Compound; Space group; System; Functional; Remark; Result
c-silicon; -; Al_Si-V_Si pair, charge -2, spin 1/2, about C2h symmetry, nucleus: Si with 4 Si at 2.35 to 2.36 Å, 3.97 Å from the atom with the most spin, mean of 4 alike; DD-PBE0 on HSE06 geometries; -; net spin on the atom (in its Voronoi cell) 0.015 electrons
4H-silicon carbide; -; As_Si-O_C pair, 4H polytype, charge +2, spin 1/2, on the hexagonal site of C and the quasi-cubic site of Si, about Cs symmetry, nucleus: Si with 4 C at 1.86 to 1.89 Å, 2.97 Å from the atom with the most spin, mean of 2 alike; HSE; -; "net spin on the atom (in its Voronoi cell) 0.024 electrons; net s spin on the atom (in its PAW sphere) 0.004 electrons; net p spin on the atom (in its PAW sphere) 0.007 electrons; net d spin on the atom (in its PAW sphere) 0.005 electrons"
monoclinic hafnia; P21/c, monoclinic; Al_Hf-F_O pair, charge +1, spin 1/2, on the O site with 3 Hf at a mean 2.08 Å, about C1 symmetry, nucleus: F with 2 Hf at 2.21 Å and 1 Al at 2.35 Å, part of the defect, 2.63 Å from the atom with the most spin; r2SCAN on HSE06 geometries; a lower, rearranged state exists; net spin on the atom (in its Voronoi cell) 0.003 electrons
β-Si3N4; P63/m; Ga on Si's site, charge 0, spin 1/2, about Cs symmetry, nucleus: Si with 4 N at 1.72 to 1.77 Å, 1.77 Å from the atom with the most spin, mean of 2 alike; PBEsol on HSE06 geometries; -; net spin on the atom (in its Voronoi cell) 0.002 electrons